{"compound": "Cd₃Zn₃S₅Se", "space_group": "P3m1", "system": "+3% uniaxial deformation along [112̄0], cell otherwise fixed", "method": "PBEsol", "electron effective mass [electron masses]": 0.12}
{"compound": "ordered Na₀.₂₅Cs₀.₇₅H", "space_group": "Pmmm", "method": "PBE", "remark": "without LO-TO splitting", "highest zone-center phonon [cm⁻¹]": 765}
{"compound": "ScInGa₂O₆", "space_group": "R3", "system": "ordered, space group R3, 50% unlike pairs", "method": "RPBE", "electron effective mass [electron masses]": 0.30}
{"compound": "ordered BaZr₀.₅Ti₀.₅O₃", "space_group": "P4/mmm", "system": "under biaxial strain of -1% in the (001) plane", "method": "PW91", "electron effective mass [electron masses]": 0.63}